Computed values

1. amorphous HfO2 on amorphous SiO2, Hf atom (bonded to 6 O at 1.94 to 2.19 Å; 0.2 Å into the amorphous HfO2 from the interface) in a stack: hybrid DFT (HSE06) (remark: one small model of the interface) intrinsic-atomic-orbital (IAO) charge of Hf (ground state) 1.60 e
2. o-Hf0.5Zr0.5O2(100) on a-SiO2, Hf atom (bonded to 7 O at 2.02 to 2.25 Å; 6.4 Å into the orthorhombic Hf0.5Zr0.5O2 from the interface) in a stack: hybrid DFT (HSE06) (remark: one small model of the interface; the alloy is an ordered stand-in) intrinsic-atomic-orbital (IAO) charge of Hf (ground state) 1.55 e
3. a-HfO2-coated a-Al2O3, Hf atom (bonded to 5 O at 1.98 to 2.25 Å; 2.3 Å from the defect's centre; 2.0 Å into the amorphous HfO2 from the interface) at an O vacancy (charge +2; 3.1 Å into the amorphous HfO2 from the interface) in a stack: hybrid DFT (HSE06) (remark: one small model of the interface) intrinsic-atomic-orbital (IAO) charge of Hf (ground state) 1.62 e